Calculated properties

indium sulfide InS (space group No. 166), ε_biax = -3% in the (0001) plane, all other strains zero by rev-vdW-DF2 => energy relative to the unstrained cell 15.79 meV/atom, mean in-plane stress, positive in tension -3.248 GPa
Zr4TiZn intermetallic (space group No. 123) by DFT (r2SCAN) => formation energy -0.1 eV per atom
indium gallium aluminum nitride InGaAl3N5 (space group No. 44) by DFT (r2SCAN) => static dielectric constant 9
NbBa2S2Se2 (space group No. 139) by DFT (PBEsol) => lowest optical phonon at the zone centre (negative if imaginary) 60.51 cm⁻¹, resistivity from phonons at 300 K (in the basal plane) 71.10 μΩ cm, resistivity from phonons at 300 K (along c) 113.5 μΩ cm, electron-phonon coupling constant λ 0.372, electrons' mean free path at 300 K 4.007 nm
L21 Co2MnGe, at 7.5 gigapascals by hybrid DFT (HSE06) => volume 11 Å³ per atom
GeSi5 (space group No. 44), -2.25% [010] uniaxial strain by Tersoff (force field) => energy relative to the unstrained cell 4.554 meV/atom, uniaxial stress, positive in tension -3.117 GPa
mercury gallium chloride HgGaCl (space group No. 156) by vdW-DF-cx => mean electron effective mass 0.30 electron masses
indium aluminum oxide InAlO3 (space group No. 31) by SevenNet-0 (machine-learned potential) => lowest optical phonon at the zone centre (negative if imaginary) -81.33 cm⁻¹